## Pd2RbSe3 in P-3m1
r2SCAN+rVV10 results
me* (DOS): 2.8 mₑ
CB effective density of states at room temperature: 1.2e+20 cm⁻³
splitting between the lowest and second-lowest conduction bands: 0.45 eV
hole effective mass: 1.2 mₑ
hole density-of-states effective mass: 4.9 mₑ
effective valence band density of states (300 K): 2.7e+20 cm⁻³

## NaAuS in Ccce
r²SCAN results
electron effective mass along a: 0.48 mₑ
me* along b: 0.76 mₑ
effective electron mass in the c direction: 0.79 mₑ

## Hg2CdBr6 in C2/m
r2SCAN+rVV10 results
principal EFG component Vzz at the Cd site: -12.1 ×10²¹ V/m²
quadrupole asymmetry parameter for cadmium: 0.09

## Fr2B2S5 in Cmcm
r2SCAN+rVV10 results
average Bader charge of Fr: 0.84 e
average Bader charge of B: 1.76 e
average Bader charge of S: -1.04 e

## RuMgSr2O6 in Fm-3m
r²SCAN results
D(EF): 0.33 per eV per atom

## PdNa2Cl6 in R-3
HSE results
calculated minimum direct energy gap: 2.82 eV
calculated Eg (with SOC): 2.53 eV

## Ta2RuB2 in P4/mbm
r²SCAN results
average Bader charge of Ta: 1.48 e
average Bader charge of Ru: -0.72 e
average Bader charge of B: -1.13 e

## Ag3GaAl6 in P-3m1
r²SCAN results
average Bader charge of Ag: -0.70 e
average Bader charge of Ga: -0.40 e
average Bader charge of Al: 0.42 e

## LaCuSi in Immm
r²SCAN results
ωp: 2.09 eV
root-mean-square Fermi velocity: 3.30 ×10⁵ m/s
product of resistivity and mean free path: 43.2 ×10⁻¹⁶ Ω m²
lowest free-carrier plasma energy: 1.75 eV
largest intraband plasma frequency: 2.31 eV
resistivity–mean free path product along the best axis: 40.8 ×10⁻¹⁶ Ω m²

## Pd3CaSi2 in Imma
r²SCAN results
mean imaginary part of the interband dielectric function from 800 to 2500 nm: 31

## Ag2RhMg2 in Cmmm
r²SCAN results
Im ε_inter at ħω = 0.5 eV: 41
Im ε_inter at ħω = 0.75 eV: 38
Im ε_inter at ħω = 1 eV: 39
Im ε_inter at ħω = 1.25 eV: 28
Im ε_inter at ħω = 1.5 eV: 19
Im ε_inter at ħω = 2 eV: 12

## Fe3Y in P63/mmc
r²SCAN results
ΔHf: 0.01 eV per atom

## CuPd2Sr6 in C2/m
r2SCAN+rVV10 results
mean atoms-in-molecules (AIM) basin volume for Sr: 33.5 Å^3
mean atoms-in-molecules (AIM) basin volume for Pd: 50.0 Å^3
mean atoms-in-molecules (AIM) basin volume for Cu: 49.1 Å^3

## AgZnCo2F8 in Cmmm
r2SCAN+U results
principal EFG component Vzz at the Co site: -9.12 ×10²¹ V/m²
quadrupole asymmetry parameter for cobalt: 0.40
Co NQCC (absolute value): 92.6 MHz
maximum cobalt nuclear quadrupole resonance (NQR) frequency: 19.5 MHz

## BiRbSiTe4 in P21/m
r2SCAN+rVV10 results
mean atoms-in-molecules (AIM) basin volume for Rb: 30.5 Å^3
mean atoms-in-molecules (AIM) basin volume for Bi: 26.8 Å^3
mean atoms-in-molecules (AIM) basin volume for Si: 14.7 Å^3
mean atoms-in-molecules (AIM) basin volume for Te: 45.4 Å^3

## BiCdO2F in P21/m
r2SCAN+rVV10 results
hole density-of-states effective mass: 1.9 mₑ
effective valence band density of states (300 K): 6.8e+19 cm⁻³
E(VB) − E(VB−1): 0.00 eV